DFT results

Crystal	Space group	Functional	Nearest neighbours (B–O) [Å]	Nearest neighbours (Y–O) [Å]	Nearest neighbours (Ba–O) [Å]
rhombohedral BaY₃(BO₃)₄	R32	r2SCAN meta-GGA	1.36	2.20	2.69